Calculated properties

Task: estimate the r2SCAN+rVV10 result for a neutral Pb-on-Ca antisite in a sheet of Ca2PbBr6 (27-atom cell).
Answer: ionization potential 7.3 eV

Task: estimate the TM result for a (110) film of Fr₂Se (thickness ~15 Å, K replacing the outermost Fr atoms).
Answer: ionization potential 3.6 eV